First-principles data

Within DFT-r2SCAN, WNi₃ (R3̄m) is found to have a cell volume per atom of 12 A^3/atom.